DD-r2SCAN predicts that Cr on Si's site in Si2N2O in Cmc21 (net spin 1 μB at charge +1 and 2 μB at charge 0) (remark: such values missed their lab check) has a reorganisation energy λ for q = +1, starting at the q = 0 equilibrium geometry of 0.78 eV, a Huang–Rhys factor for lattice relaxation after the charge-state change 0 → +1, evaluated in charge state +1 of 11, an effective phonon energy at charge +1, +1/0 configuration coordinate of 62 meV, a reorganisation energy λ for q = 0, starting at the q = +1 equilibrium geometry of 0.89 eV, a Huang–Rhys factor for lattice relaxation after the charge-state change +1 → 0, evaluated in charge state 0 of 12 and an effective phonon energy at charge 0, +1/0 configuration coordinate of 65 meV. DD-r2SCAN gives the (In_Ga + V_Ga) complex in wurtzite GaN in No. 186 (spin-polarized, total moment 3 μB at charge state 0 and 2 μB at charge state -1) (remark: the spin is unsure; such values missed their lab check) a reorganisation energy λ for q = 0, starting at the q = -1 equilibrium geometry of 0.56 eV, a Huang–Rhys factor for lattice relaxation after the charge-state change -1 → 0, evaluated in charge state 0 of 14, an effective phonon energy at charge 0, 0/-1 configuration coordinate of 32 meV, a reorganisation energy λ for q = -1, starting at the q = 0 equilibrium geometry of 0.61 eV, a Huang–Rhys factor for lattice relaxation after the charge-state change 0 → -1, evaluated in charge state -1 of 15 and an effective phonon energy at charge -1, 0/-1 configuration coordinate of 34 meV. r²SCAN predicts that vanadium on the silicon site complexed with a silicon monovacancy in 4H-CSi in No. 186 (one Si(h) and one Si(k) site, total magnetic moment 0 μB in charge state +1 and 1 μB in charge state 0, metastable configuration for charge +1) (remark: the same atoms are lower as another defect; the spin is unsure; may be a broken-symmetry spin state; one charge would lose its carrier to a band; such values missed their lab check) has a reorganisation energy λ for q = +1, starting at the q = 0 equilibrium geometry of 0.19 eV, a Huang–Rhys factor for lattice relaxation after the charge-state change 0 → +1, evaluated in charge state +1 of 2.5, an effective phonon energy at charge +1, +1/0 configuration coordinate of 56 meV, a reorganisation energy λ for q = 0, starting at the q = +1 equilibrium geometry of 0.25 eV, a Huang–Rhys factor for lattice relaxation after the charge-state change +1 → 0, evaluated in charge state 0 of 3.2 and an effective phonon energy at charge 0, +1/0 configuration coordinate of 65 meV. DD-r2SCAN gives Te on O's site in α-Al2O3 in R-3c (net spin 1 μB at charge +3 and 0 μB at charge +2, in a metastable form at charge +3) (remark: one charge is never the lowest (negative U); such values missed their lab check) a reorganisation energy λ for q = +3, starting at the q = +2 equilibrium geometry of 1.35 eV, a Huang–Rhys factor for lattice relaxation after the charge-state change +2 → +3, evaluated in charge state +3 of 29, an effective phonon energy at charge +3, +3/+2 configuration coordinate of 38 meV, a reorganisation energy λ for q = +2, starting at the q = +3 equilibrium geometry of 1.53 eV, a Huang–Rhys factor for lattice relaxation after the charge-state change +3 → +2, evaluated in charge state +2 of 32 and an effective phonon energy at charge +2, +3/+2 configuration coordinate of 40 meV.